compound; space group; theory; energy span from the hole-doping limit to the electron-doping limit [eV]
CsLaZnTe3; Cmcm; derived from HSE06, and from the study of doping limits (r²SCAN+rVV10, against HSE06's band edges); 1.85